Calculated properties

crystal, case, functional, result
third intermediate in the aqueous oxidation of the Ge-Si bond of Ge(SiH3)(OH)2-SiH3 (a cluster model of SiGe) by HO2⁻, "2 further explicit waters, etchant at 1 mol/L, multistep oxidation; at this point: with the bond broken and nothing in its place", ωB97M-V/SMD//B3LYP-D4, IAO charge on the central Ge atom 0.36 e; intrinsic atomic orbital (IAO) charge of the departing silicon 1.02 e
second intermediate in the aqueous cleavage of the Ge-Ge bond of Ge(GeH3)(OH)2-GeH3 (a cluster model of germanium) by F⁻ with NH4⁺, "3 further explicit waters, etchant at 1 mol/L, its parts already together, associative path; at this point: with the bond broken and a new group on the center", ωB97M-V/SMD//B3LYP-D4, IAO charge on the central Ge atom 1.38 e; intrinsic atomic orbital (IAO) charge of the departing germanium -0.38 e; Wiberg bond order (WBO) of the new germanium–fluorine bond 0.59
second intermediate in the aqueous cleavage of the Ge-Si bond of Ge(SiH3)(OH)2-SiH3 (a cluster model of SiGe) by F⁻, "1 further explicit water, etchant at 1 mol/L, associative path; at this point: with the bond broken and a new group on the center", ωB97M-V/SMD//B3LYP-D4, IAO charge on the central Ge atom 1.35 e; intrinsic atomic orbital (IAO) charge of the departing silicon -0.28 e; Wiberg bond order (WBO) of the new germanium–fluorine bond 0.57
TS3 structure on the aqueous-phase pathway for Ge–Si scission of GeH(OH)2-SiH3 (a molecular model of SiGe) by the OH⁻ anion, "3 further explicit waters, etchant at 1 mol/L, associative path; at this point: H transfer", ωB97M-V/SMD//B3LYP-D4, IAO charge on the central Ge atom 1.46 e; intrinsic atomic orbital (IAO) charge of the departing silicon -0.03 e
third transition state in the aqueous oxidation of the Ge-Si bond of Ge(OSiH3)3-SiH3 (a cluster model of SiGe under its native oxide) by peracetic acid, "3 further explicit waters, etchant at 1 mol/L, multistep oxidation; at this point: 2 Ge-O bonds form and O-O breaks", ωB97M-V/SMD//B3LYP-D4, IAO charge on the central Ge atom 0.92 e; intrinsic atomic orbital (IAO) charge of the departing silicon 1.02 e; Ge-O WBO (bond being formed) 0.26
the third transition state in the aqueous cleavage of the Ge-Ge bond of Ge(GeH3)(OH)2-GeH3 (a cluster model of germanium) by F⁻ with NH4⁺, "3 further explicit waters, etchant at 1 mol/L, its parts already together, associative path; at this point: H transfer", ωB97M-V/SMD//B3LYP-D4, IAO charge on the central Ge atom 1.36 e; intrinsic atomic orbital (IAO) charge of the departing germanium -0.09 e
third transition state in the aqueous cleavage of the Ge-Ge bond of GeH(OH)2-GeH3 (a cluster model of germanium) by HF, "3 further explicit waters, etchant at 1 mol/L, associative path; at this point: H transfer", ωB97M-V/SMD//B3LYP-D4, IAO charge on the central Ge atom 1.57 e; intrinsic atomic orbital (IAO) charge of the departing germanium -0.15 e
TS3 structure on the aqueous-phase pathway for Ge–Si scission of Ge(SiH3)2F-SiH3 (a molecular model of SiGe) by the OH⁻ anion, "3 further explicit waters, etchant at 1 mol/L, associative path; at this point: H transfer", ωB97M-V/SMD//B3LYP-D4, IAO charge on the central Ge atom 0.87 e; intrinsic atomic orbital (IAO) charge of the departing silicon -0.02 e
second transition state in the aqueous cleavage of the Ge-Ge bond of GeH(SiH3)2-GeH3 (a cluster model of SiGe) by F⁻, "3 further explicit waters, etchant at 1 mol/L, direct path with no adduct; at this point: H transfer", ωB97M-V/SMD//B3LYP-D4, IAO charge on the central Ge atom 0.49 e; intrinsic atomic orbital (IAO) charge of the departing germanium -0.11 e
second intermediate in the aqueous cleavage of the Ge-Si bond of Ge(SiH3)(OH)2-SiH3 (a cluster model of SiGe) by water (helped by F⁻), "3 further explicit waters, etchant at 1 mol/L, associative path; at this point: with the bond broken and a new group on the center", ωB97M-V/SMD//B3LYP-D4, IAO charge on the central Ge atom 1.30 e; intrinsic atomic orbital (IAO) charge of the departing silicon -0.28 e
TS2 for cleavage of the Ge–Si bond of the SiGe model cluster GeH2(SiH3)-SiH3 by NH3 in water, "3 further explicit waters, etchant at 1 mol/L, direct path with no adduct; at this point: 2 H transfers", ωB97M-V/SMD//B3LYP-D4, IAO charge on the central Ge atom 0.57 e; intrinsic atomic orbital (IAO) charge of the departing silicon 0.03 e
second intermediate in the aqueous oxidation of the Ge-Si bond of GeH(SiH3)(OH)-SiH3 (a cluster model of SiGe) by H2O2, "3 further explicit waters, etchant at 1 mol/L, multistep oxidation; at this point: with the bond broken and nothing in its place", ωB97M-V/SMD//B3LYP-D4, IAO charge on the central Ge atom 0.02 e; intrinsic atomic orbital (IAO) charge of the departing silicon 1.01 e